According to r2SCAN+rVV10, GaTeBr (space group Cmc21) has a minimum gallium–bromine bond distance d_min of 2.33 Å and a minimum gallium–tellurium bond distance d_min of 2.63 Å.
At the DFT-r2SCAN level, hexagonal CoGa3Ru2Sc3 (space group P-62m) shows a minimum cobalt–gallium bond distance d_min of 2.49 Å, a minimum ruthenium–gallium bond distance d_min of 2.65 Å and a minimum scandium–ruthenium bond distance d_min of 2.74 Å.
At the DFT-r2SCAN level, tetragonal AlCuFe (space group P4/nmm) shows a d_NN(Fe–Fe) of 2.43 Å, a d_NN(Cu–Cu) of 2.52 Å and a minimum copper–aluminum bond distance d_min of 2.53 Å.
According to r2SCAN+U, monoclinic MgMn2O8P2 (space group C2/c) has a minimum phosphorus–oxygen bond distance d_min of 1.52 Å, a minimum manganese–oxygen bond distance d_min of 2.02 Å and a minimum magnesium–oxygen bond distance d_min of 2.08 Å.
At the r2SCAN+rVV10 level, tetragonal BiIn2 (space group I4/mmm) shows a d_NN(In–In) of 3.26 Å and a minimum indium–bismuth bond distance d_min of 3.32 Å.
At the DFT-r2SCAN level, orthorhombic Ge4Pd (space group Ccce) shows a minimum palladium–germanium bond distance d_min of 2.58 Å.
At the r2SCAN+rVV10 level, rhombohedral CaCl6Pa (space group R-3) shows a minimum protactinium–chlorine bond distance d_min of 2.65 Å and a minimum calcium–chlorine bond distance d_min of 2.73 Å.
At the DFT-r2SCAN level, tetragonal CeO10Pa4 (space group I4/mmm) shows a minimum protactinium–oxygen bond distance d_min of 2.29 Å and a minimum cerium–oxygen bond distance d_min of 2.44 Å.
At the DFT-r2SCAN level, rhombohedral ordered Rb0.5K0.5F (space group R-3m) shows a minimum potassium–fluorine bond distance d_min of 2.69 Å and a minimum rubidium–fluorine bond distance d_min of 2.79 Å.
According to DFT-r2SCAN, tetragonal Ba2F2OSe2V2 (space group I4/mmm) has a minimum vanadium–oxygen bond distance d_min of 2.11 Å, a minimum barium–fluorine bond distance d_min of 2.63 Å and a minimum vanadium–selenium bond distance d_min of 2.72 Å.
According to r2SCAN+rVV10, monoclinic BrFTeTl4 (space group P2_1/m) has a minimum thallium–fluorine bond distance d_min of 2.46 Å, a minimum thallium–tellurium bond distance d_min of 3.19 Å and a minimum thallium–bromine bond distance d_min of 3.32 Å.
At the DFT-r2SCAN level, tetragonal Al5Rh4Ti (space group P4/mmm) shows a minimum rhodium–aluminum bond distance d_min of 2.56 Å and a minimum titanium–aluminum bond distance d_min of 2.82 Å.
According to DFT-r2SCAN, monoclinic LaO8RbS2 (space group P2/c) has a minimum sulfur–oxygen bond distance d_min of 1.45 Å, a minimum lanthanum–oxygen bond distance d_min of 2.43 Å and a minimum rubidium–oxygen bond distance d_min of 3.00 Å.
According to DFT-r2SCAN, GdY2Mg3HgAl2 (space group Amm2) has a minimum magnesium–aluminum bond distance d_min of 2.86 Å, a minimum magnesium–mercury bond distance d_min of 2.88 Å, a minimum yttrium–mercury bond distance d_min of 3.13 Å and a minimum gadolinium–mercury bond distance d_min of 3.15 Å.
At the DFT-r2SCAN level, Ni5Zn4Ga (space group P4/mmm) shows a minimum nickel–gallium bond distance d_min of 2.47 Å and a minimum nickel–zinc bond distance d_min of 2.48 Å.
At the DFT-r2SCAN level, tetragonal GaMn5V4 (space group P4/mmm) shows a minimum vanadium–manganese bond distance d_min of 2.55 Å and a minimum manganese–gallium bond distance d_min of 2.62 Å.